Q: What does PET-OMAD-S (machine-learned potential) give for Au3Al2 (I4/mmm)?
A: The K_0 is 131 GPa.